{"compound": "La3Mg3PtAu2", "space_group": "P-62m", "method": "r2SCAN", "(ρλ)_max (worst transport axis) [×10⁻¹⁶ Ω m²]": 17.4}
{"compound": "Au2In2Bi", "space_group": "Cmc21", "method": "r2SCAN", "(ρλ)_max (worst transport axis) [×10⁻¹⁶ Ω m²]": 22.9}
{"compound": "Pt7InB2", "space_group": "C222", "method": "r2SCAN", "(ρλ)_max (worst transport axis) [×10⁻¹⁶ Ω m²]": 24.5}
{"compound": "SrRh3", "space_group": "R-3m", "method": "r2SCAN", "(ρλ)_max (worst transport axis) [×10⁻¹⁶ Ω m²]": 31.6}
{"compound": "Sr2Mg3ZnGe4", "space_group": "P-4m2", "method": "r2SCAN", "(ρλ)_max (worst transport axis) [×10⁻¹⁶ Ω m²]": 505}
{"compound": "TaNbP", "space_group": "Pnma", "method": "r2SCAN", "(ρλ)_max (worst transport axis) [×10⁻¹⁶ Ω m²]": 18.6}
{"compound": "Hf2Mo3Al4", "space_group": "Fmmm", "method": "r2SCAN", "(ρλ)_max (worst transport axis) [×10⁻¹⁶ Ω m²]": 19.9}
{"compound": "Er2Pd2Pb", "space_group": "P4/mbm", "method": "r2SCAN", "(ρλ)_max (worst transport axis) [×10⁻¹⁶ Ω m²]": 18.8}
{"compound": "BaAlSi", "space_group": "Pnma", "method": "r2SCAN", "(ρλ)_max (worst transport axis) [×10⁻¹⁶ Ω m²]": 93.5}
{"compound": "Pt2Cu3Zn4", "space_group": "C2/m", "method": "r2SCAN", "(ρλ)_max (worst transport axis) [×10⁻¹⁶ Ω m²]": 14.3}
{"compound": "V12MnGe3", "space_group": "Pmmm", "method": "r2SCAN", "(ρλ)_max (worst transport axis) [×10⁻¹⁶ Ω m²]": 19.9, "transport spin polarization [%]": -28}
{"compound": "Ba5Ga2Al3Ge", "space_group": "P-6m2", "method": "r2SCAN", "(ρλ)_max (worst transport axis) [×10⁻¹⁶ Ω m²]": 88.8}